Computed values

r2SCAN predicts that the neutral Ba vacancy (V$_\text{Ba}$) in Ba$_3$ZnNb$_2$O$_9$ in P$\bar{3}$m1 (2d (1/3, 2/3, z) with z = 0.34, Ba-rich chemical potentials) has an energy of formation with atoms fixed at their unrelaxed positions of 10.74 eV and a change in total magnetization of 0.0 Bohr magnetons.
HSE06 predicts that the (001) surface of Zn3MoN4 in Pmn21 (ending in N over Zn3Mo, from the bulk band edges) has an E$_{vac}$ − E$_{VBM}$ of 7.75 eV.